With r2SCAN, we obtain for Au4In3Sb in Cmmm a volume per atom of 22.9 Å^3/atom.
Calculations on TiTa3C2 in C2/m with PET-MAD-S 1.6 (machine-learned potential) yield a volume per atom of 13.6 Å^3/atom.
Calculations on Ca2MgHgSb4 in I-4m2 with PBEsol yield a volume per atom of 26.2 Å^3/atom.
Calculations on kesterite CdCu2GeSe4 with SCAN yield a volume per atom of 23.1 Å^3/atom.